DFT results

Q: What does HISS give for V_O in amorphous In-W-O (In:W = 14:1 at. ratio) (remark: a learned potential made the glass; not checked against measurements)?
A: The standard deviation over sites of the lowest single-hop barrier (charge +2, the vacancy moves) is 0.35 eV.

Q: What does HISS give for interstitial F in amorphous In-Ga-Zn oxide (In:Ga:Zn = 3:2:1) (remark: a learned potential made the glass; not checked against measurements; a lower hop is often missed; one hop doesn't show how mobile it is)?
A: The standard deviation over sites of the lowest single-hop barrier (charge -1, F moves to another place) is 0.37 eV.

Q: What does DFT-r2SCAN give for O-site F in amorphous In-Ga mixed oxide ([In]:[Ga] = 2:1) (remark: a learned potential made the glass; not checked against measurements; a lower hop is often missed; one hop doesn't show how mobile it is; the sites that gave a value needn't be typical)?
A: The standard deviation over sites of the lowest single-hop barrier (charge +1, F moves to another place) is 0.75 eV.

Q: What does DD-PBE0 give for interstitial H in amorphous Sn-Zn oxide (Sn:Zn = 1:1) (remark: a learned potential made the glass; not checked against measurements)?
A: The standard deviation over sites of the lowest single-hop barrier (charge +1, the proton moves to another O) is 0.24 eV.

Task: estimate the HSE06 (relaxed in HSE06) result for O_i defect in amorphous In-Zn oxide, cation ratio In:Zn = 1:1 (remark: a learned potential made the glass; not checked against measurements; it may sooner change its charge at most sites; a lower hop is often missed; the sites that gave a value needn't be typical).
Answer: standard deviation over sites of the lowest single-hop barrier (charge -2, the spare oxide ion moves on) 0.25 eV

Task: estimate the DFT-HSE06 result for amorphous Ga₂O₃ with one O atom replaced by F (remark: a learned potential made the glass; not checked against measurements; a lower hop is often missed; one hop doesn't show how mobile it is).
Answer: standard deviation over sites of the lowest single-hop barrier (charge +1, F moves to another place) 0.65 eV

Q: What does HISS give for H_i in a-In-Ga-Zn-O (In:Ga:Zn = 10:1:1) (remark: a learned potential made the glass; not checked against measurements)?
A: The standard deviation over sites of the lowest single-hop barrier (charge +1, the proton moves to another O) is 0.29 eV.

Task: estimate the DD-PBE0 result for O-site Cl in amorphous In-Ga mixed oxide ([In]:[Ga] = 1:5) (remark: a learned potential made the glass; not checked against measurements; a lower hop is often missed; one hop doesn't show how mobile it is; the sites that gave a value needn't be typical).
Answer: standard deviation over sites of the lowest single-hop barrier (charge +1, Cl moves to another place) 0.68 eV

Q: What does DFT-r2SCAN give for O_i in a-In-Ga-Zn-O (In:Ga:Zn = 1:3:6) (remark: a learned potential made the glass; not checked against measurements; it may sooner change its charge at some sites; a lower hop is often missed)?
A: The standard deviation over sites of the lowest single-hop barrier (charge -2, the spare oxide ion moves on) is 0.33 eV.

Q: What does DFT-HSE06 give for V_O in amorphous In-Si-O (In:Si = 14:1 at. ratio) (remark: a learned potential made the glass; not checked against measurements)?
A: The standard deviation over sites of the lowest single-hop barrier (charge +2, the vacancy moves) is 0.43 eV.

Task: estimate the DD-PBE0 result for F_i defect in amorphous Ga-Zn oxide, cation ratio Ga:Zn = 5:1 (remark: a learned potential made the glass; not checked against measurements; a lower hop is often missed; one hop doesn't show how mobile it is).
Answer: standard deviation over sites of the lowest single-hop barrier (charge -1, F moves to another place) 0.34 eV

Q: What does HISS give for O_i defect in amorphous Ga-Zn oxide, cation ratio Ga:Zn = 1:2 (remark: a learned potential made the glass; not checked against measurements; it may sooner change its charge at most sites; a lower hop is often missed)?
A: The standard deviation over sites of the lowest single-hop barrier (charge 0, the O-O bond passes to another pair of O) is 0.39 eV.

Q: What does DFT-HSE06 give for an O vacancy with two H inside, in amorphous GaZnO (cation ratio Ga:Zn = 1:1) (remark: a learned potential made the glass; not checked against measurements)?
A: The standard deviation over sites of the lowest single-hop barrier (charge 0, from two H on metals to one H on metal and a hydroxyl) is 0.10 eV.

Task: estimate the DFT-HSE06 result for F_i in a-In-Ga-Zn-O (In:Ga:Zn = 5:1:3) (remark: a learned potential made the glass; not checked against measurements; a lower hop is often missed; one hop doesn't show how mobile it is).
Answer: standard deviation over sites of the lowest single-hop barrier (charge -1, F moves to another place) 0.35 eV

Task: estimate the HISS result for O interstitial in low-density amorphous InGaZnO₄ (5.24 g/cm³) (remark: a learned potential made the glass; not checked against measurements; it may sooner change its charge at some sites; a lower hop is often missed; the sites that gave a value needn't be typical).
Answer: standard deviation over sites of the lowest single-hop barrier (charge -2, the spare oxide ion moves on) 0.48 eV